Calculated properties

The (100) surface of MgSO4 (I-4, No. 82) (t_film = 13.1 Å) was studied in HSE06, where its theoretical E_g equals 6.6 eV.
A neutral V_In center (site 2 of 4) in In6NAs5 (Cm, No. 8) (36-atom supercell) was studied in r2SCAN, where its maximum displacement of a host atom from its unrelaxed position equals 0.653 Å.
The (10-10) surface of YAuSi (P-62m, No. 189) (t_film = 6.0 Å) was studied in r2SCAN, where its γ_surf equals 1.6 J/m2.
Within GAM, the (100) surface of LaSc2Al2 (P4/mbm) (12.8 Å film) (remark: doubtful: it includes the strain energy of another functional's geometry) is found to have a γ_surf of 1.7 J/m2.
Within HSE06, Nb substituting for Mo in V3Mo (Fm-3m) (1 in 8) is found to have a substitution energy E_sub of 0.6 eV.
A neutral Ge_i center in ordered Sn0.5Ge0.5 (R3m, No. 160) (32-atom supercell, Sn-rich conditions) was studied in rSCAN (remark: doubtful: it includes the strain energy of another functional's geometry), where its E_form equals 2.8 eV.
The (11-20) surface of FrLuS2 (R-3m, No. 166) (t_film = 6.0 Å) was studied in HSE06, where its VBM depth below vacuum equals 4.3 eV.
The (110) surface of Ti4FeNi (P4/mmm, No. 123) (t_film = 8.4 Å) was studied in HSE06, where its work function φ equals 4.0 eV.